First-principles data

At the r²SCAN level, Al at the Σ3 (111)[1-10] symmetric tilt grain boundary in bcc Mo (substituting on the most compressed Mo site, one solute atom per 0.69 nm²) (remark: this method missed its lab check) shows an energy of the segregated solute minus that of the solute on a substitutional site in bulk Mo of -0.17 eV. At the r²SCAN level, an O atom (bonded to 4 Zn; 2.91 Å from the defect) at an O vacancy holding two H (charge +2; as one H on metal and a hydroxyl; the missing O was bonded to 2 In and 2 Zn; nearest metals In at 2.0 Å, Zn at 2.5 Å, In at 2.8 Å, Zn at 3.1 Å and Zn at 3.5 Å) in a-In–Ga–Zn–O with cation ratio In:Ga:Zn = 1:1:2 (remark: not checked against measurements; a learned potential made the glass; without the cell's charged background, about 0.2 eV higher per unit of positive charge; with the core hole its sign may differ) shows an O 1s BE shift (initial state only) vs. mean O BE of the defect-free film of 0.31 eV and an initial-state chemical shift of the O 1s XPS binding energy from the same atom's defect-free value of 0.21 eV. At the transition-state theory on optB88-vdW//r²SCAN+rVV10 (no better than guessing on published processes) level, the initial uptake of tricarbonyl(trimethylenemethane)ruthenium after the inhibitor bis(dimethylamino)dimethylsilane (100 Pa; a full layer wherever it stays) on (100) face of Cu2O with 5.6 bridging OH groups per square nanometer, as a model of natively oxidized copper, against methylated amorphous SiO2 with 2.8 Si-CH3 and 1.4 OH groups per square nanometer, as a model of SiOCH (precursor partial pressure 10 Pa) (remark: r2SCAN+rVV10 missed its lab check on sticking probabilities; first steps on ideal surfaces, not a film's selectivity; one patch of a glass that a learned potential made; the limits are for a further step that takes 1 s or no time; the slab may have a lower form; this approach missed its lab check on selectivity; uptake on SiOCH may be too high; uptake on oxidised Cu is rough) shows a lower-bound log₁₀ uptake-rate ratio, oxidised Cu/SiOCH, at 150 °C of -1.6, a lower-bound log₁₀ uptake-rate ratio, oxidised Cu/SiOCH, at 250 °C of -1.4, a lower-bound log₁₀ uptake-rate ratio, oxidised Cu/SiOCH, at 350 °C of -1.3, an upper limit of log10 of the uptake rate on oxidized Cu over that on SiOCH at 150 °C of 5.5, an upper limit of log10 of the uptake rate on oxidized Cu over that on SiOCH at 250 °C of 4.4 and an upper limit of log10 of the uptake rate on oxidized Cu over that on SiOCH at 350 °C of 3.7. At the transition-state theory on r²SCAN+rVV10 level, one Cl2 molecule in carbon-bridged OSG (SiCOH) with bridging CH2:O = 1:3 (model Si32C16O48H32) (remark: not checked against measurements; the glass is a bond-switching model; for the intact gas, which may also react with the glass; may be too low, as a cell with no path isn't counted; uncertain by an order of magnitude or more; a real film may be far more permeable; in some cells one of the path's saddles is unconfirmed, so the barrier may be too low) shows a lg P at 200 °C (permeability P in mol/(m·s·Pa), dilute permeant, median over 2 cells) of -41.3 and a lg P at 400 °C (permeability P in mol/(m·s·Pa), dilute permeant, median over 2 cells) of -33.7. At the ωB97M-V//ωB97X-D3(BJ) level, the reaction Ni(CO)3(g) → Ni(CO)2(g) + CO(g) (remark: not checked against measurements) shows a BDE at 0 K of 1.28 eV. According to HSE06 ΔSCF on r²SCAN+rVV10 geometries, a surface Zn atom (bonded to 3 O, and to O of the adsorbate; 1.6 Å below the adsorbate-free surface's top heavy atom) beside intact adsorbed iPrOH on bare amorphous InGaZnO4 (coverage 0.86 per nm²) (remark: its lab check passed, but had no case like this; one small patch, and a learned potential made the glass; its calibration, in a metal, may not carry over) has a Zn 2p3/2 core-level binding energy (CLBE, from the surface's pre-adsorption vacuum level, aligned to one measured peak) of 1027.60 eV. At the ωB97M-V/SMD//B3LYP-D4 with no outer waters and a literature proton hydration energy level, the aqueous-phase deprotonation step [SnF3(OH)(H2O)2] → [SnF3(OH)2(H2O)]⁻ + H⁺ (remark: this method missed its lab check; the method's mean absolute error on like measurements is 4.1 log units) shows a −log K_a at 25 °C of -1.0 and a ΔG° of reaction at 25 °C of -5.9 kJ mol⁻¹. According to harmonic transition-state theory on rev-vdW-DF2, *CH3C(CH2)(CH3)N → *CH3C(CH2)CH3 + *N over W(110) (remark: this method missed its lab check on barriers) has a log10 k_f(200 °C) in s⁻¹ of 6.4, a log10 k_f(300 °C) in s⁻¹ of 7.6, a log10 k_f(400 °C) in s⁻¹ of 8.5 and a log10(k_rev/s⁻¹) at 300 °C, per site at unit coverages of 2.4. At the ωB97M-V//ωB97X-D3(BJ) level, gaseous InMe2(NEt2) (name: (diethylamido)dimethylindium) shows an energy change of the cation on relaxation from the neutral geometry of -0.57 eV. At the HSE06 on r²SCAN geometries level, an O atom (bonded to 4 In; 3.27 Å from the defect) at an O vacancy (charge 0; the missing O was bonded to 3 In; nearest metals In at 1.7 Å, In at 2.0 Å, In at 2.1 Å, In at 3.7 Å and In at 3.7 Å) in amorphous ternary oxide containing indium and gallium in a mole ratio of 3 to 1 (remark: such values missed their lab check; a learned potential made the glass; the structure isn't a minimum in HSE06; it may ionize in a larger cell) shows a ¹⁷O quadrupolar coupling constant C_Q of 0.64 MHz. According to r²SCAN, the Σ13 (111) twist grain boundary in fcc Rh has a r_void,max (void center to nearest nucleus) of 1.96 Å. According to CCSD(T)//ωB97X-D3(BJ), the gas-phase ion-pair formation e⁻ + Mg(iPr)Cl → Mg(iPr)⁺ + Cl⁻ + e⁻ (remark: not checked against measurements) has a reaction threshold energy from thermochemistry at 0 K of 7.60 eV. According to transition-state theory on r²SCAN+rVV10, the reaction Si2H6(g) → SiH3* + SiH3* (dissociative adsorption) at the two atoms of one dimer (bare Si and bare Si) on otherwise Cl-terminated Si(001)-(2×1) (lateral cell area of 2.36 nm²) (remark: this method missed its lab check on barriers) has a log10 of the number of barrier crossings per second per free site from the gas at 1 Torr, 400 °C of 2.2, a log10 of the number of barrier crossings per second per free site from the gas at 1 Torr, 600 °C of 2.1, a log10 of the number of barrier crossings per second per free site from the gas at 1 Torr, 800 °C of 2.1, a log10 of the number of barrier crossings per second per free site from the gas at 1 Torr, 1000 °C of 2.1, a log10 of the rate constant in s⁻¹ from the adsorbed state at 400 °C of 8.4 and a log10 of the rate constant in s⁻¹ from the adsorbed state at 600 °C of 9.2. According to LAK on r²SCAN geometries, an O atom (bonded to 1 In and 3 Zn at 1.91 to 2.18 Å) (the lower in coupling of 2 such) in amorphous ternary oxide containing indium and zinc in a mole ratio of 1 to 2 (defect-free, melt-quenched sample 1) (remark: such values missed their lab check; a learned potential made the glass; the sign means little, as η is near 1) has a ¹⁷O quadrupolar coupling constant C_Q of 1.36 MHz. According to PBEsol + Boltzmann transport with a constant relaxation time, orthorhombic YNiGa4 intermetallic [Cmcm] (DFT-r2SCAN optimised structure, a_0 < c_0 < b_0) (remark: the same calculation in r2SCAN missed its lab check on Hall coefficients for a constant mean free path) has an ordinary R_H at 295 K (H ∥ a, low-field limit, negative if electron-like) of 2.07 ×10⁻¹⁰ m³/C, an ordinary low-field Hall coefficient R_H for B ∥ b at 295 K (negative for electrons) of 2.33 ×10⁻¹⁰ m³/C, a low-field ordinary R_H (295 K, H ∥ c) of 2.20 ×10⁻¹⁰ m³/C and an orientation-averaged normal Hall coefficient at 295 K (low field, negative for n-type conduction) of 2.20 ×10⁻¹⁰ m³/C. At the LAK + Landauer transport level, the Σ31 (7-32)[11-2] symmetric tilt grain boundary in fcc Al (remark: the same calculation in r2SCAN missed its lab check) shows an ASR (area-specific resistance) of 0.312 fΩ m², an electron reflection coefficient R (mean) of 30.5 % and a specific Landauer conductance (per unit area) of 0.9754 ×10¹⁵ S/m². According to r²SCAN+rVV10, Hf0.5Zr0.5O2 (polar orthorhombic Pca2₁) doped with Er on 6.25% of the cation sublattice and charge-balanced by vacancies on 1.56% of O sites ((111)-oriented film, ε = +2% (biaxial), one Hf15Zr15Er2O63 special quasirandom structure, monodomain, x1 along the long cell axis, x3 along P referenced to fluorite) (remark: not checked against measurements) has an elastic constant C11 of 307 GPa, an elastic constant C22 of 370 GPa, an elastic constant C33 of 370 GPa, an elastic constant C23 of 113 GPa, an elastic constant C13 of 85 GPa and an elastic constant C12 of 112 GPa. According to r²SCAN, substitutional V solute on the Ru site at the (0001) growth fault (I1) in hexagonal Ru (ruthenium metal) [P63/mmc] (remark: this method missed its lab check; the reference site may not be converged) has a Δγ per 1% of sites (dilute random solution estimate) of -3.7 mJ/m². According to DD-r²SCAN, a vacancy on the zirconium sublattice in monoclinic zirconium dioxide [P21/c] (M_tot = 0 μ_B at q = 0, M_tot = 1 μ_B at q = -1) (remark: a lower electronic state was found; one vibration describes it poorly; the host also self-traps holes; from an extrapolated curve; such barriers missed their lab check, and real ones can be far lower) has an activation barrier for capture of a hole at charge -1, Marcus model of 0.11 eV. At the ωB97M-V with measured sublimation enthalpies and rev-vdW-DF2's formation energy of the solid level, the deposition of NiSi2(s) from Ni(CO)4(g) and 4 SiH3Cl(g), releasing 2 SiCl2(g), 4 CO(g) and 6 H2(g) (remark: this method missed its lab check) shows a change in enthalpy on reaction, ΔH, at 298 K of 2.16 eV. According to scalar-relativistic ωB97M-V, a neutral B atom interacting with a neutral Al atom in vacuum (lowest-lying state found, classical elastic scattering, repulsive part of the interaction, vs. relative kinetic energy) (remark: not checked against measurements) has a cross section for momentum transfer at an energy of 100 eV of 1.69 Å², a cross section for momentum transfer at an energy of 300 eV of 0.810 Å², a cross section for momentum transfer at an energy of 1000 eV of 0.318 Å² and a cross section for momentum transfer at an energy of 3000 eV of 0.105 Å². At the r²SCAN+rVV10 level, pseudomorphic Ag on Ir(110) (remark: this method missed its lab check on wetting) shows a formation energy per atom of monolayer 1 relative to the unstrained bulk metal (negative = wetting) of -0.61 eV, a per-atom energy of added monolayer 2 with the unstrained bulk metal as zero of -0.04 eV, a per-atom energy of added monolayer 3 with the unstrained bulk metal as zero of 0.00 eV, a difference in surface energy between the 1 ML-covered and clean substrate, film atoms referenced to the bulk metal of -0.94 J/m^2, an adsorption energy per atom of the first monolayer, free-atom reference (positive = exothermic) of 3.78 eV and an E_buried − E_overlayer per film atom, for the first monolayer under the top substrate layer of 1.98 eV. At the ωB97M-V/C-PCM//B3LYP-D4 level, aqueous-phase scission of the germanium–silicon bond in GeF3-SiH3 (a molecular model for SiGe) by the F⁻ ion (with 3 extra explicit water molecules and 1 M etchant, via an associative route) (remark: this method missed its lab check; ωB97M-V's barriers for Ge and SiGe are far above those from measured etch rates) shows an overall free-energy barrier ΔG‡ (25 °C, largest climb from the reactants or any earlier minimum) of 156.8 kJ mol⁻¹ and a log10 of the Eyring rate constant per bond (s⁻¹) at 25 °C and 1 M etchant of -14.7. According to r²SCAN with HSE06 band edges, a phosphorus substitutional on silicon in beta-silicon nitride (remark: an unsure finite-size correction; such peaks were too low in GaN; this method missed its lab check on levels) has an E_em (radiative h⁺ capture, initial charge -3) of 3.56 eV. At the PBEsol + Kubo-Greenwood level, amorphous solid Rh35Si65 (liquid-quenched, without atomic vibrations) (remark: the same calculation in r2SCAN missed its lab check on glasses; such Si-rich glasses come out far too low; a learned potential made the glass) shows a residual resistivity of 270 μΩ cm. According to PBE0-D3(BJ)//ωB97X-D3(BJ), the gas-phase dissociative ionization e⁻ + SiMeCl → SiCl + CH3⁺ + 2 e⁻ (remark: not checked against measurements) has a reaction threshold energy from thermochemistry at 0 K of 13.03 eV. According to ωB97M-V//ωB97X-D3(BJ), gaseous MoMe(CO)⁻ (quintet, anion of: carbonyl(methyl)molybdenum) (remark: a ground state's spin is unsure) has a spin-state splitting E_triplet − E_quintet (no ZPE) of 0.15 eV. At the r²SCAN-D4//PBE0-D3(BJ) level, the gas-phase reaction vtms → SiH(CH3)3 + C2H2 (vtms: vinyltrimethylsilane, SiC5H12) (remark: the same calculation in ωB97M-V missed its lab check on main-group barriers) shows a one-step enthalpy of activation, 298 K of 356.0 kJ mol⁻¹. At the HSE06 on r²SCAN+rVV10 geometries level, zinc blende ZnO doped with 33.3% Mg on the cation sites (relaxed lattice parameters and positions (zero stress), one Zn32Mg16O48 SQS, no configurational averaging) (remark: not checked against measurements) shows a relative energy with respect to the wurtzite phase of 33.6 meV per formula unit. According to GGA-PBEsol, wurtzite Al0.83Sc0.17N with 2.08% Y on the cation sublattice (zero pressure, one Al39Sc8YN48 SQS, single-domain state) (remark: not checked against measurements) has a piezoelectric tensor element e33 of 2.04 C/m², a piezoelectric tensor element e31 of -0.70 C/m², a piezoelectric tensor element e15 of -0.33 C/m² and an effective piezoelectric stress coefficient e31,f of a clamped film of -1.70 C/m². According to HSE06 on r²SCAN geometries, a Ga atom (bonded to 4 O; 3.86 Å from the defect) at an O vacancy (charge 0; the missing O was bonded to 3 Ga; nearest metals Ga at 1.5 Å, Ga at 1.6 Å, Ga at 2.2 Å, Ga at 3.5 Å and Ga at 3.9 Å) in amorphous ternary oxide containing indium and gallium in a mole ratio of 1 to 5 (remark: such values missed their lab check; a learned potential made the glass) has a ⁷¹Ga C_Q of -11.5 MHz. At the scalar-relativistic r²SCAN level, a neutral Y atom interacting with a neutral Mo atom in vacuum (lowest electronic state found, unrestricted calculation) shows a number of excess majority-spin electrons at a distance of 1.4 Å of 1, a number of excess majority-spin electrons at a distance of 1.5 Å of 1, a number of excess majority-spin electrons at a distance of 1.6 Å of 1, a number of excess majority-spin electrons at a distance of 1.8 Å of 3 and a number of excess majority-spin electrons at a distance of 2 Å of 3.